First-principles data

[r2SCAN meta-GGA] Cr2HfTaC2N2 [C2/m]: magnetization M = 0.62 μB per atom
[r2SCAN meta-GGA] Au2Co2TeO6 [C2/m], +4.5% (010) biaxial strain: magnetization M = 0.55 μB per atom
[r2SCAN meta-GGA] CrCu4 [I4/m], on the lattice of CrIr4: magnetization M = 0.79 μB per atom
[PBEsol+SOC] Fe4IrAl5 [P4/mmm]: magnetization M = 0.26 μB per atom
[DFT (PBEsol)] Co6Li2CdSi3 [Cmmm], in the Co6Zn2CdSi3 lattice: magnetization M = 0.00 μB per atom
[HSE06+D3(BJ)] Mo3VS8 [P-6m2], external pressure of 1.5 GPa: magnetization M = 0.08 μB per atom
[mBEEF] TaNbMn [Imma], ferromagnetic configuration: magnetization M = 0.36 μB per atom
[DFT (PBEsol)] Fe3Pt2 [P63/mmc]: magnetization M = 1.98 μB per atom